DFT results

DFT (r2SCAN) predicts that an O atom (bonded to 2 Ga and 1 Zn; 3.58 Å from the defect) at interstitial H (charge -1; as a hydroxyl; nearest metals Zn at 2.7 Å, In at 2.7 Å, Ga at 3.0 Å, Ga at 3.1 Å and In at 3.2 Å) in a-InGaZnO4 at a low density of 5.24 g/cm³ (remark: such values missed their lab check; a learned potential made the glass; metals trap two of the electrons, and in HSE06 such forms are almost never as stable as charge +1; includes a lasting rearrangement of the glass) has a ¹⁷O QCC (C_Q) of 4.55 MHz and an asymmetry parameter of the nuclear quadrupole interaction of 0.73.